Simulation summary

the gas-phase ligand-exchange reaction IrF₆ + SiCl₄ → IrClF₅ + SiCl₃F was studied in PW6B95-D3(BJ)//ωB97X-D3(BJ) (remark: not checked against measurements; strong spin-orbit coupling is left out), where its transition-state enthalpy at 298 K (relative to the separated reactants, quartet path, step 1 of 2) equals 87.5 kJ/mol.

L12 Ir₃Ti was studied in r²SCAN + SOC + Boltzmann transport (remark: the same calculation in r2SCAN missed its lab check), where its phonon contribution to the electrical resistivity at 295 K equals 14.1 micro-ohm cm, its phonon contribution to the electrical resistivity at 373 K equals 18.1 micro-ohm cm and its phonon contribution to the electrical resistivity at 673 K equals 33.0 micro-ohm cm.

The ligand transfer F* + TiCl4 → Cl* + TiFCl3, which hands Cl to a top Hf atom (originally bonded to 5 F and 3 O) on fluorinated m-HfO₂(1̄11) with 18.3 F/nm² (surface area of 1.31 nm² per cell) was studied in r²SCAN+rVV10 (remark: this method missed its lab check on barriers; a higher saddle may lie on the way; the ligand ends on another atom; the saddle may be that of another motion; the starting site has a lower form; the surface is metastable, as it has a lower form), where its effective barrier including desorption, defined as the largest rise from any state to a later state equals 0.83 eV.

Within LAK, V₃GeN [#63] (r2SCAN-relaxed structure, a < c < b) (remark: a lower, magnetic state may exist) is found to have a ballistic-limit conductance per cross-sectional area, current crossing the (001) plane of 0.622 ×10¹⁵ S/m², a ballistic-limit conductance per cross-sectional area, current crossing the (100) plane of 0.584 ×10¹⁵ S/m², a ballistic-limit conductance per cross-sectional area, current crossing the (010) plane of 0.554 ×10¹⁵ S/m², a ballistic-limit conductance per cross-sectional area, current crossing the (110) plane of 0.586 ×10¹⁵ S/m², a ballistic-limit conductance per cross-sectional area, current crossing the (101) plane of 0.626 ×10¹⁵ S/m² and a ballistic-limit conductance per cross-sectional area, current crossing the (011) plane of 0.649 ×10¹⁵ S/m².

Within ωB97M-V//ωB97X-D3(BJ), gaseous BeCl2 (name: beryllium dichloride) (remark: not checked against measurements) is found to have an ionization energy without geometry relaxation of 12.19 eV, an adiabatic ionization energy (AIE) of 12.14 eV, an EA_ad of 0.17 eV and a VDE of the anion of 1.18 eV.

Within RPBE + a Boltzmann size-effect model, Heusler SnCuRh₂ [#225] (no grain boundaries, completely diffuse surface scattering, orientation average) (remark: not checked against measurements; its bulk resistivity comes from a calculation that missed its lab check) is found to have a ρ(295 K) of a square wire, w = h = 5 nm of 33.7 micro-ohm cm, a ρ(295 K) of a square wire, w = h = 10 nm of 19.9 micro-ohm cm, a ρ(295 K) of a square wire, w = h = 20 nm of 12.8 micro-ohm cm and a ρ(295 K) of a square wire, w = h = 50 nm of 8.29 micro-ohm cm.

Within r²SCAN+rVV10, a free-standing ZrO₂ slab (parent phase: monoclinic P21/c, orientation: (1̄01), cation layers: 8) (1 O_ads (peroxide)/35 Å² on each face) (remark: not checked against measurements) is found to have a (d_1,2 − d_bulk)/d_bulk for cation planes numbered from the face with higher E_vac of -7.0 %, a (d_2,3 − d_bulk)/d_bulk for cation planes numbered from the face with higher E_vac of 2.8 %, a (d_3,4 − d_bulk)/d_bulk for cation planes numbered from the face with higher E_vac of 0.8 %, a (d_4,5 − d_bulk)/d_bulk for cation planes numbered from the face with higher E_vac of -0.7 %, a (d_5,6 − d_bulk)/d_bulk for cation planes numbered from the face with higher E_vac of 1.0 % and a (d_6,7 − d_bulk)/d_bulk for cation planes numbered from the face with higher E_vac of -0.5 %.

Mo in place of one Ni atom 0.2 Å below the Al/Ni-terminated NiAl(110) surface was studied in r²SCAN+rVV10 on rescaled rev-vdW-DF2 geometries (remark: the same calculation in rev-vdW-DF2 missed its lab check on pure metals), where its formation energy of substitutional Mo on the Ni site, referenced to solid Mo and ferromagnetic solid Ni equals 1.87 eV and its segregation energy E_seg with respect to the same type of site at a depth of 4.2 Å (negative if this site is favoured) equals 0.03 eV.